crystal; system; functional; remark; base-10 logarithm of the per-bond Eyring rate in s⁻¹ at 80 °C and an etchant concentration of 1 mol L⁻¹
HF2⁻-induced splitting of GeH(GeH3)2-SiH3 (SiGe model cluster) at its Ge–Si bond under aqueous conditions; 3 additional explicit water molecules, 1 M etchant, direct pathway without adduct formation; r²SCAN-D4/SMD//B3LYP-D4; "this method missed its lab check; the change with temperature is unreliable; ωB97M-V's barriers for Ge and SiGe are far above those from measured etch rates"; -15.2